substitutional copper on an tantalum site in a-TaN, mean over sites
functional: RPBE on r²SCAN geometries
remark: not checked against measurements; a learned potential made the glass; some hops differ from the host atom's; only 1 site gave a value; sites were chosen for an easy hop of the host's atom
binding energy to a neighbouring Ta vacancy (positive if they attract): 0.12 eV

substitutional rhodium on an tantalum site in a-Ta₄N₅, mean over sites
functional: PBEsol on r²SCAN geometries
remark: not checked against measurements; a learned potential made the glass; some hops differ from the host atom's; sites were chosen for an easy hop of the host's atom
binding energy to a neighbouring Ta vacancy (positive if they attract): -0.75 eV
activation energy of the vacancy hop relative to Ta's own (barrier difference less binding): 0.31 eV

substitutional tungsten on an tantalum site in a-Ta₂N, mean over sites
functional: PBEsol on r²SCAN geometries
remark: not checked against measurements; a learned potential made the glass; sites were chosen for an easy hop of the host's atom
binding energy to a neighbouring Ta vacancy (positive if they attract): -0.18 eV
barrier to hop into a neighbouring Ta vacancy: 0.60 eV
activation energy of the vacancy hop relative to Ta's own (barrier difference less binding): 0.09 eV

substitutional titanium on an tantalum site in a-Ta₂N, mean over sites
functional: RPBE on r²SCAN geometries
remark: not checked against measurements; a learned potential made the glass; sites were chosen for an easy hop of the host's atom
binding energy to a neighbouring Ta vacancy (positive if they attract): 0.16 eV
barrier to hop into a neighbouring Ta vacancy: 0.68 eV
activation energy of the vacancy hop relative to Ta's own (barrier difference less binding): -0.15 eV

Pd on Ta's site in amorphous Ta2N, mean over sites
functional: PBEsol on r²SCAN geometries
remark: not checked against measurements; a learned potential made the glass; some hops differ from the host atom's; only 1 site gave a value; sites were chosen for an easy hop of the host's atom
binding energy to a neighbouring Ta vacancy (positive if they attract): 0.16 eV
activation energy of the vacancy hop relative to Ta's own (barrier difference less binding): -0.43 eV

substitutional palladium on an tantalum site in a-Ta₄N₅, mean over sites
functional: RPBE on r²SCAN geometries
remark: not checked against measurements; a learned potential made the glass; some hops differ from the host atom's; sites were chosen for an easy hop of the host's atom
binding energy to a neighbouring Ta vacancy (positive if they attract): -0.56 eV

substitutional tungsten on an tantalum site in a-Ru₃₇Ta₃₇N₂₆, mean over sites
functional: PBEsol on r²SCAN geometries
remark: not checked against measurements; a learned potential made the glass; some hops differ from the host atom's; only 2 sites gave a value; sites were chosen for an easy hop of the host's atom
binding energy to a neighbouring Ta vacancy (positive if they attract): -0.07 eV
activation energy of the vacancy hop relative to Ta's own (barrier difference less binding): 0.13 eV

substitutional rhodium on an tantalum site in a-Ta₃₉Al₁₄N₄₇, mean over sites
functional: RPBE on r²SCAN geometries
remark: not checked against measurements; a learned potential made the glass; some hops don't start from their lowest state; only 2 sites gave a value; sites were chosen for an easy hop of the host's atom
binding energy to a neighbouring Ta vacancy (positive if they attract): -0.94 eV
activation energy of the vacancy hop relative to Ta's own (barrier difference less binding): 0.77 eV

substitutional sodium on an tantalum site in a-Ta₇₅Si₂₅, mean over sites
functional: PBEsol on r²SCAN geometries
remark: not checked against measurements; a learned potential made the glass; only 1 site gave a value; sites were chosen for an easy hop of the host's atom
binding energy to a neighbouring Ta vacancy (positive if they attract): 0.46 eV
barrier to hop into a neighbouring Ta vacancy: 0.14 eV
activation energy of the vacancy hop relative to Ta's own (barrier difference less binding): -1.08 eV

substitutional tin on an tantalum site in a-Ta₄N₅, mean over sites
functional: RPBE on r²SCAN geometries
remark: not checked against measurements; a learned potential made the glass; only 2 sites gave a value; sites were chosen for an easy hop of the host's atom
binding energy to a neighbouring Ta vacancy (positive if they attract): 0.60 eV

substitutional tin on an tantalum site in a-Cu₅₀Ta₅₀, mean over sites
functional: r²SCAN
remark: not checked against measurements; a learned potential made the glass; only 2 sites gave a value; sites were chosen for an easy hop of the host's atom
binding energy to a neighbouring Ta vacancy (positive if they attract): 0.36 eV
barrier to hop into a neighbouring Ta vacancy: 0.27 eV

substitutional gold on an tantalum site in a-Ta₇₅Si₂₅, mean over sites
functional: r²SCAN
remark: not checked against measurements; a learned potential made the glass; sites were chosen for an easy hop of the host's atom
binding energy to a neighbouring Ta vacancy (positive if they attract): 0.37 eV
barrier to hop into a neighbouring Ta vacancy: 0.55 eV
activation energy of the vacancy hop relative to Ta's own (barrier difference less binding): -0.30 eV